DFT results

BLYP run on CdHgTe₂, (11-20)-oriented film, about 9 Å thick ({110} on the underlying cubic axes), with S for the outermost Te finished: ionisation energy = 5.10 eV
DFT (LDA) run on Nb₃Sb (No. 131), neutral C at an interstitial site, under -2.4% of biaxial strain in the (001) plane, 32-atom cell finished: largest displacement of a host atom = 0.328 angstrom